Computed values

triclinic MgMn4Si8O22 (P1) / r²SCAN+U / Si–O nearest-neighbor distance 1.59 Å / Mn–O nearest-neighbor distance 1.83 Å / Mg–O nearest-neighbor distance 1.91 Å
rhombohedral Y2MoRu3 (R-3m) / r²SCAN / Mo–Ru nearest-neighbor distance 2.58 Å / Y–Ru nearest-neighbor distance 2.95 Å
trigonal NbSeS (P-3m1) / r²SCAN+rVV10 / Nb–S nearest-neighbor distance 2.48 Å / Nb–Se nearest-neighbor distance 2.61 Å
Y3Pt2Si2 (Cmcm) / r²SCAN / Pt–Si nearest-neighbor distance 2.46 Å / Y–Pt nearest-neighbor distance 2.95 Å
triclinic NbCl4F (P-1) / r²SCAN+rVV10 / Nb–F nearest-neighbor distance 2.08 Å / Nb–Cl nearest-neighbor distance 2.26 Å
orthorhombic V13Pd3 (Amm2) / r²SCAN / closest V–V contact distance 2.48 Å / V–Pd nearest-neighbor distance 2.56 Å
cubic Zr3Pt3Sb4 (I-43d) / r²SCAN / Pt–Sb nearest-neighbor distance 2.67 Å / Zr–Pt nearest-neighbor distance 2.89 Å
triclinic C11H12Cl2N2OS (P-1) / r²SCAN+rVV10 / C–Cl nearest-neighbor distance 1.72 Å